Computed values

With DFT-PBEsol, we obtain for the (100) surface of IrRh2Sn (space group I4/mmm) (5.9 Å film) a γ_surf of 1.98 J m-2.
Calculations on Ga(010) (space group Cmce, No. 64) (3.8-Å-thick slab) with PET-OMat-S (machine-learned potential) yield a γ_surf of 0.55 J m-2. In experiments on Ga (Cmce), the mean surface energy is 0.77 J/m² (293 K).
Calculations on the (11-20) surface of In2GaAlN4 (space group P3m1) (6.7 Å film) with DFT (LDA) (remark: doubtful: it includes the strain energy of another functional's geometry) yield a γ_surf of 1.54 J m-2.
With MEAM (force field), we obtain for CoFe4Ni2(0001) (space group R-3m, No. 166) (11.5-Å-thick slab) a γ_surf of 2.38 J m-2.
Calculations on the (100) surface of ZrTiO4 (space group I-4m2) (7.8 Å film) with PET-OMat-S (machine-learned potential) yield a γ_surf of 0.60 J m-2.
Calculations on ordered RuGe0.5Si0.5(001) (space group P2_1, No. 4) (4.8-Å-thick slab) with DFT-r2SCAN (remark: doubtful: it includes the strain energy of another functional's geometry) yield a γ_surf of 2.19 J m-2.
With PBE+D3(BJ), we obtain for the (001) surface of KAgSiO3 (space group C2/c) (10.0 Å film) (remark: doubtful: it includes the strain energy of another functional's geometry) a γ_surf of 0.07 J m-2.
Calculations on AlIn6(100) (space group C2/m, No. 12) (17.5-Å-thick slab) with DFT-PBE yield a γ_surf of 0.32 J m-2.
With PET-OMat-S (machine-learned potential), we obtain for BiLaOSe2(100) (space group P4/nmm, No. 129) (4.1-Å-thick slab) a γ_surf of 0.30 J m-2.
Calculations on ordered Ga0.5Al0.5Sb(11-20) (space group R3m, No. 160) (8.7-Å-thick slab) with LAK (remark: doubtful: it includes the strain energy of another functional's geometry) yield a γ_surf of 0.60 J m-2.
With PET-MAD-S 1.6 (machine-learned potential), we obtain for half-Heusler BiCuMg(110) (4.5-Å-thick slab) a γ_surf of 0.69 J m-2.
With DFT-PBE, we obtain for the (001) surface of PdP2 (space group C2/c) (5.0 Å film) (remark: doubtful: it includes the strain energy of another functional's geometry) a γ_surf of 1.30 J m-2.
Calculations on Os2Zr(10-10) (space group P6_3/mmc, No. 194) (4.5-Å-thick slab) with DFT (LDA) (remark: doubtful: it includes the strain energy of another functional's geometry) yield a γ_surf of 3.33 J m-2.
With PET-OMat-S (machine-learned potential), we obtain for BaO2Zn(10-10) (space group P3_121, No. 152) (17.0-Å-thick slab) a γ_surf of 0.75 J m-2.
Calculations on CSi3(11-20) (space group R3m, No. 160) (3.4-Å-thick slab) with MACE-MPA-0 (machine-learned potential) yield a γ_surf of 0.86 J m-2.
Calculations on GeO4Zr(001) (space group I4_1/a, No. 88) (8.0-Å-thick slab) with rigid-ion Morse (force field) yield a γ_surf of 1.45 J m-2.